- interstitial oxygen in an m-HfO2(010) stack contacted on both sides by TiN(001) electrodes, in HfO2 (monoclinic), d = 9.4 Å from the outer electrode plane at interface 1, 9.4x10^13 cm^-2: HSE06 (remark: one site in one model; the defect moves or rebonds away from this site; includes a wider rearrangement of the stack; a lone defect's would differ; only one void was searched; not checked against measurements) formation energy at the electrode's Fermi level (against O2 molecules) -4.90 eV
- an O vacancy in a stack of amorphous ZrO2 between TiN(001) electrodes, 2.0 Å from the electrode's outer plane at interface 1, at a site bonded to 1 Ti + 3 Zr, 8.6×10¹³ per cm²: HSE06 (remark: one site in one model; far spins add noise; not checked against measurements) formation energy at the electrode's Fermi level (against O2 molecules) 5.36 eV, scavenging energy to move this site's O into the electrode (negative if favourable) (between the electrode's inner atoms) 6.93 eV, scavenging energy to move this site's O into the electrode (negative if favourable) (in a vacancy of N that the electrode already has) 1.34 eV
- N on O's site in a stack of amorphous Al2O3 between Ru(0001) electrodes, 8.4 Å from the electrode's outer plane at interface 1, in the amorphous Al2O3, at a site bonded to 3 Al, 10.5×10¹³ per cm²: r2SCAN (remark: one site in one model; includes a wider rearrangement of the stack; a lone defect's would differ; not checked against measurements) formation energy at the electrode's Fermi level (against N2 molecules and O2 molecules) 3.37 eV
- interstitial O in a stack of monoclinic HfO2(010) between W(110) electrodes with 5.6 more O per nm², in HfO2 (monoclinic), d = 9.7 Å from the outer electrode plane at interface 1, 9.4x10^13 cm^-2: LAK (remark: one site in one model; includes a wider rearrangement of the stack; a lone defect's would differ; only one void was searched; not checked against measurements) formation energy at the electrode's Fermi level (against O2 molecules) -1.36 eV